DFT results

Formula & Symmetry & System & Functional & Result \\
\hline
příbramite (CuSbSe2) & Pnma & - & AMSET (on r2SCAN's bands) & mobility of electrons in the photodiode 55.5 cm²/(V s); mobility of holes in the photodiode 10.0 cm²/(V s) \\
tetragonal BaPdSn3 & No. 107 & spin-orbit: if heavy & the Boltzmann equation for a metal (r2SCAN, scaled by Ziman's formula, with PBEsol's spin-orbit correction) & phonon-limited resistivity at 77 K by Ziman's formula in r2SCAN, with any correction for spin-orbit coupling 4.35 μΩ cm \\
(312)-oriented tetragonal Zr2Ir surface & No. 140 & - & r2SCAN & work function 3.82 eV \\
rhombohedral Mn6Rh6Ga3Ge & No. 166 & - & r2SCAN & density 9.25 g/cm³; energy above competing phases 12 meV/atom; cohesive energy 4.57 eV/atom; states at Fermi level 0.35 per eV per atom \\
monoclinic ordered Hf0.75Zr0.25O2 & No. 3 & - & at 1064 nm, r2SCAN carried to HSE06's gap by Miller's rule & largest d for like polarisations at 1064 nm 0.54 pm/V; powder's d at 1064 nm 0.31 pm/V; phase-matched d²/n³ at 1064 nm 0.02 pm²/V² \\
cubic Y3ScO6 & No. 206 & - & Boltzmann equation in r2SCAN & share of the lattice thermal conductivity that is tunnelling between modes at 300 K by the Boltzmann equation in r2SCAN 8.39 %; ratio of the best direction's lattice thermal conductivity to the worst's at 300 K by the Boltzmann equation in r2SCAN 1.00; lattice thermal conductivity in its worst direction at 300 K by the Boltzmann equation in r2SCAN 8.89 W/(m K); mean width of the phonons, as a share of their frequency, in r2SCAN at 300 K 1.7 %; mean lattice thermal conductivity at 300 K by the Boltzmann equation in r2SCAN 8.89 W/(m K) \\
Rh6Sn4B & P63/mmc & - & r2SCAN, for the best-conducting or the mean polarisation & photon energy at which transitions between bands give an ε2 of 1 for the best-conducting or the mean polarisation 0.32 eV \\
LiZn3Ga & P21/m & - & r2SCAN & ratio of the second-greatest to the greatest of the three principal plasma energies 0.91; share of sunlight that a flat surface absorbs 27 %; transmittance of daylight through a film 200 nm thick 0.00 %; plasmonic quality −ε1/ε2 at 555 nm 0.47; reflectance at 555 nm 72 %; contrast of the reflectance between polarisations at 555 nm 12 points \\